K2Hg2SO3Cl4 (space group No. 11) by r²SCAN+D4 => formation energy per atom -1.46 eV per atom
Ga4Al2P3Sb2As (space group No. 146) by PBEsol => formation energy per atom -0.28 eV per atom
Sr2Zn2In3Ga3 (space group No. 5) by HSE06 => formation energy per atom -0.36 eV per atom
NiPt2Ag5 (space group No. 65) by LDA (remark: doubtful: it includes the strain energy of another functional's geometry) => formation energy per atom 0.11 eV per atom
TaTi3Mo2Pt2 (space group No. 107) by r2SCAN => formation energy per atom -0.61 eV per atom
AgCuZn2 (space group I-4m2) by HSE06 (remark: doubtful: it includes the strain energy of another functional's geometry) => formation energy per atom -0.05 eV per atom
Cu2SiSeTe2 (space group No. 36) by LDA (remark: doubtful: it includes the strain energy of another functional's geometry) => formation energy per atom -0.09 eV per atom
V2OH2F2 (space group No. 15) by r²SCAN+rVV10 => formation energy per atom -1.82 eV per atom